DFT results

Calculations on Tl2Sr(CO3)2 [R-3m, no. 166] with r²SCAN yield a mean atomic volume of 16.0 Å³/atom.

With r²SCAN, we obtain for FeCo4 [I4/m, no. 87] an enthalpy of formation of -0.08 eV per atom.

Calculations on Co4Pt(100) surface [I4/m, no. 87] with r²SCAN yield an E_vac − EF of 4.37 eV.

With r²SCAN, we obtain for Mn3Pd5Sn2 [R-3m, no. 166] a crystal density of 9.66 g cm⁻³, a ΔE vs. competing phases of 15 meV atom⁻¹, an E_coh per atom of 4.19 eV per atom and an electronic DOS g(EF) of 0.41 per eV per atom.